asymmetric 35.4° grain boundary (1 -4 1)/(-11 -4 5) (Σ27) in fcc Rh by r²SCAN -> maximum interstitial hole radius, hole centre to nearest atom centre 2.11 Å
Si₂H₆(ads) → 2 SiH₃(ads) on Mo(110) with 3.6 preadsorbed Br atoms per nm², cell cross-section 1.12 nm^2 by RPBE//rev-vdW-DF2 (remark: only an estimate, as no saddle converged; further bonds break past the saddle) -> apparent activation barrier, referenced to the gas-phase reactant -0.88 eV
CH₃C(C)CHC(C)CH* → CH₃C(C)CHC(C)C* + H* on Ru(0001) by harmonic transition-state theory on r2SCAN+rVV10//rev-vdW-DF2 (remark: the same calculation in rev-vdW-DF2 missed its lab check on barriers) -> base-10 logarithm of the forward reaction rate constant in s⁻¹ at 200 °C 8.2, base-10 logarithm of the forward reaction rate constant in s⁻¹ at 300 °C 9.1, base-10 logarithm of the forward reaction rate constant in s⁻¹ at 400 °C 9.7, log10 of the reverse rate constant in s⁻¹ at 300 °C, per site at unit coverages 7.9
gas-phase protolysis Ru(EtCp)(dmpd) + HCl → Ru(EtCp)Cl + Hdmpd, Hdmpd: 2,4-dimethyl-1,3-pentadiene, dmpd: 2,4-dimethylpentadienyl by PW6B95-D3(BJ)//ωB97X-D3(BJ) (remark: the same calculation in ωB97M-V missed its lab check on activation energies) -> 298 K enthalpy of the transition structure for elementary step 2 of 2 on the singlet PES relative to infinitely separated reactants 40.7 kJ/mol
Pca2₁ HfO₂ with 6.25% Ce on the cation sites, biaxially strained (-1%) (111) film, single Hf₃₀Ce₂O₆₄ SQS, coherent polarization reversal through the tetragonal structure by LDA (remark: not checked against measurements) -> barrier height for polarization switching 65.8 meV per formula unit, energy of the switched state relative to the initial state, with the dopant sites unchanged 6.0 meV per formula unit, spontaneous polarization P_s (half the switched charge along c) 55.9 μC/cm²
gas-phase dissociation HfCl4(py) → HfCl3(py) + Cl, py: pyridine by r2SCAN-D4//ωB97X-D3(BJ) (remark: not checked against measurements) -> bond cleavage energy at 0 K 4.51 eV
hexagonal lanthanum sesquioxide, Al replacing La, spin state with total moment 1 μB for defect charge +1 and 0 μB for defect charge 0 by HISS (remark: the host itself traps this carrier about as well; this method missed its lab check) -> trap level E_t − E_v (+1/0) 1.26 eV, trap depth E_c − E_t (+1/0) 4.63 eV
Si₀.₅Ge₀.₅(100)-(2×1) with one H per dimer atom, etch step (*Ge)(*GeH)(*Si)SiH + HF(g) + HF(g) → (*Ge)(*GeH)(*Si)SiF + HF(g) + H2(g) (HF replacing H, with a second HF as the proton's relay), initial bond lengths at one Si site: Si–H 1.49 Å, Si–Si 2.36 Å, Si–Ge 2.40 and 2.45 Å, cell area 1.22 nm² by ωB97M-V//r2SCAN+rVV10 with a CCSD(T) cluster correction (remark: r2SCAN+rVV10 missed its lab check on barriers; one random arrangement of the alloy) -> activation barrier relative to the adsorbed state 1.60 eV, E_TS − E_separated reactants 1.14 eV, reverse barrier from the adsorbed products 2.48 eV
Si(OSiH₃)₂(OH)-OSiH₃ + HF₂⁻ + NH₄⁺ reaction (aqueous, Si-O cleavage, SiO₂ cluster model), reactants plus 3 explicit H2O, preformed etchant complex conc. 1 M, associative mechanism by r2SCAN-D4/SMD//B3LYP-D4 (remark: this method missed its lab check) -> ΔG of the reactant complex vs. separated reactants (25 °C) 15.3 kJ/mol, Gibbs free energy change at 25 °C from the separated reactants to transition state 1 (Si-F bond-forming step) 49.9 kJ/mol, free energy of intermediate 1 (adduct) at 25 °C with respect to the separated reactants 32.0 kJ/mol, Gibbs energy ΔG of transition state 2 (transfer of hydrogen) relative to the infinitely separated reactants at 25 °C 33.5 kJ/mol, Gibbs free energy of the second intermediate (adduct) relative to the separated reactants at 25 °C 34.8 kJ/mol, Gibbs free energy of TS3 (Si-O bond cleavage) relative to the separated reactants at 25 °C 46.5 kJ/mol
lone copper adatom at an A step on Cu(111) whose edge has aluminum in every second site by transition-state theory on r2SCAN+rVV10 (remark: this method missed its lab check on barriers; the added element's arrangement is assumed; the prefactor is assumed, and may be tenfold off) -> step-down rate per path via exchange with a step-edge atom at 25 °C 7.4e+07 s⁻¹, step-down rate per path via exchange with a step-edge atom at 100 °C 5.7e+08 s⁻¹, step-down rate per path via exchange with a step-edge atom at 250 °C 5.9e+09 s⁻¹, step-down rate per path via exchange with a step-edge atom at 400 °C 2.2e+10 s⁻¹
amorphous InGaZnO₄ with 6.9 OH groups/nm², Si atom (bonded to 4 O, and to O of the surface) of intact adsorbed Si(OEt)4, at a coverage of 0.86/nm² by HSE06 ΔSCF on r2SCAN+rVV10 geometries (remark: its lab check passed, but had no case like this; one small patch, and a learned potential made the glass; the surface is metastable, as it has a lower form; partly dissociated, with a bond stretched by over 18%; a bond of the surface opens) -> E_B(Si 2p3/2) (adsorbate-free surface E_vac = 0, calibrated to one experimental line) 106.92 eV
β-Si₃N₄(0001) covered with NH₂ (6.0 nm⁻²) and NH (6.0 nm⁻²), band of the rock of NH2 bonded to Hf and Si (mixed with the twist of NH2 bonded to Hf and Si; one mode per cell) at the reacting site before the step N-HfCl3* + NH3 → N-HfCl2(NH2)* + HCl (earlier: HfCl4 binds at N-H and loses Cl as HCl), supercell cross-section 1.5 nm² by rev-vdW-DF2 (remark: not checked against measurements; less sure, as it couples to atoms that were held) -> IR intensity per cell from the dynamic dipole normal to the surface 1.7 km/mol